At the rev-vdW-DF2 level, SiClI2* dissociation to SiI2* and Cl* on Mo/Si-terminated t-MoSi2(110) shows a Cl-Si distance in the transition state (breaking bond) of 3.02 Å, a magnitude of the transition state's imaginary frequency (rigid slab) of 46 cm-1, a net Bader charge on the adsorbate in the transition state of -0.68 e and a zero-point correction to the forward barrier of -0.01 eV. At the rev-vdW-DF2 level, SiCl4* → SiCl3* + Cl* on CsCl-type RuSi(110), Ru/Si termination, 16.5 Ru per nm² precoverage (A = 0.97 nm²) (remark: the program warned about an electronic state; the saddle is mainly another motion than the bond's breaking; DFT didn't follow the whole path; further bonds break past the saddle) shows a Cl-Si distance in the transition state (breaking bond) of 2.08 Å, a magnitude of the transition state's imaginary frequency (rigid slab) of 85 cm-1, a net Bader charge on the adsorbate in the transition state of -0.04 e and a zero-point correction to the forward barrier of -0.01 eV.